Task: estimate the HSE result for IrCoRh2Mn2Si2 (space group No. 115) (remark: doubtful: it includes the strain energy of another functional's geometry).
Answer: energy of mixing from MnRhCoSi and MnRhIrSi in the F-43m structure -16.79 meV/atom